Sr2La2CuAgO8 (space group #38) was studied in PBEsol+DMFT (remark: doubtful: the run may have ended in a false, metastable or unconverged electronic or spin state), where its largest lasting moment of a d shell in the paramagnet equals 0.001 μB and its largest instantaneous moment of a d shell equals 0.412 μB.
Within PBEsol+DMFT, FeMnPtPd2Ni3 (space group #6) is found to have a largest lasting moment of a d shell in the paramagnet of 3.669 μB and a largest instantaneous moment of a d shell of 3.802 μB.
BaSrMnO4 (space group #107) was studied in PBEsol+DMFT, where its largest lasting moment of a d shell in the paramagnet equals 2.942 μB and its largest instantaneous moment of a d shell equals 3.148 μB.
Within PBEsol+DMFT, AgCo4Ni3 (space group #156) is found to have a largest lasting moment of a d shell in the paramagnet of 0.950 μB, a largest instantaneous moment of a d shell of 1.676 μB and a mass enhancement of the quasiparticles of 2.352.
Within PBEsol+DMFT, VAu6Ni (space group #123) is found to have a largest lasting moment of a d shell in the paramagnet of 3.274 μB and a largest instantaneous moment of a d shell of 3.444 μB.
Within PBEsol+DMFT, FeCo2B (space group #62) ((010) plane strained biaxially by +2.4%, remaining dimensions unchanged) is found to have a largest lasting moment of a d shell in the paramagnet of 2.117 μB and a largest instantaneous moment of a d shell of 2.518 μB.
L12 Pd3Sn (-3% equibiaxial strain in (111)) was studied in PBEsol+DMFT, where its largest lasting moment of a d shell in the paramagnet equals 0.000 μB, its largest instantaneous moment of a d shell equals 0.673 μB and its mass enhancement of the quasiparticles equals 1.025.
Within PBEsol+DMFT, Zr4FeCu3 (space group #123) is found to have a largest lasting moment of a d shell in the paramagnet of 0.690 μB, a largest instantaneous moment of a d shell of 1.829 μB and a mass enhancement of the quasiparticles of 1.251.
Co4Al3Ge (space group #47) (uniaxial strain ε = -2% along [001]) was studied in PBEsol+DMFT, where its largest lasting moment of a d shell in the paramagnet equals 0.216 μB, its largest instantaneous moment of a d shell equals 1.341 μB and its mass enhancement of the quasiparticles equals 1.468.
Within PBEsol+DMFT, ordered VS0.5Se1.5 (space group #25) is found to have a largest lasting moment of a d shell in the paramagnet of 0.642 μB, a largest instantaneous moment of a d shell of 1.882 μB and a mass enhancement of the quasiparticles of 1.651.
Ta5VCo10 (space group #71) (-1.5% equibiaxial strain in (001)) was studied in PBEsol+DMFT, where its largest lasting moment of a d shell in the paramagnet equals 0.451 μB, its largest instantaneous moment of a d shell equals 1.859 μB and its mass enhancement of the quasiparticles equals 1.411.
Within PBEsol+DMFT, LuNiZn4 (space group F-43m) is found to have a largest lasting moment of a d shell in the paramagnet of 0.107 μB, a largest instantaneous moment of a d shell of 0.965 μB and a mass enhancement of the quasiparticles of 1.159.